Calculated properties

1. PdAu2Sn2 [C2/c], neutral Sn-on-Pd antisite, 30-atom cell, from the pure elements: PET-OMAD-S (machine-learned potential) defect formation enthalpy ΔHf 1.1 eV
2. Li2PtF6 [P42/mnm], neutral F vacancy (site 1 of 2), 36-atom cell: HSE06 computed largest spacing between adjacent energy levels near the Fermi level 3.285 eV, computed highest occupied to lowest unoccupied eigenvalue gap 3.285 eV, net μ_spin per cell 1 μ_B, maximum spin magnetic moment on a single atom 0.672 μ_B
3. In3GaP3As [Amm2], Zn substituting for Ga, 1 in 4: HSE06 (remark: doubtful: it includes the strain energy of another functional's geometry) substitution energy 1.2 eV
4. Ag1 F12 Nb2, Br incorporated on the F sublattice (site 3 of 6) in a sheet, substitution level 1/24: HSE06 computed largest spacing between adjacent energy levels near the Fermi level 3.564 eV, computed highest occupied to lowest unoccupied eigenvalue gap 1.294 eV
5. AgBC4N4 [P-43m], Br substituting for N, 1 in 16: HISS (remark: doubtful) computed largest spacing between adjacent energy levels near the Fermi level 3.261 eV
6. Cu1 Mo1 Pt2 [P4/mmm], Nb incorporated on the Mo sublattice, substitution level 1/8: r2SCAN+SOC density of states N(E) averaged over approximately EF ± 0.4 eV 0.559 states/eV per atom
7. S1 Sc3 Se2(1 0 0) surface [Immm], film thickness 3.7 Å: HSE06 density of states N(E) averaged over approximately EF ± 0.2 eV 0.433 states/eV per atom
8. Ca1 Ir4 Si2(0 0 1) surface [P42/mnm], film thickness 5.7 Å: PET-OMat-S (machine-learned potential) surface energy γ 1.9 J m-2